Computed values

Q: What does LAK on r2SCAN geometries give for an O atom (bonded to 1 In, 1 Ga and 1 Zn; 3.33 Å from the defect) at interstitial H (charge -1; as H on metal; nearest metals Ga at 1.6 Å, Zn at 3.1 Å, Zn at 3.2 Å, Ga at 3.2 Å and Zn at 3.3 Å) in low-density amorphous InGaZnO4 (5.24 g/cm³) (remark: such values missed their lab check; a learned potential made the glass; usually not the lowest form at this charge)?
A: The ¹⁷O quadrupole coupling C_Q (eQV_zz/h) is 4.02 MHz.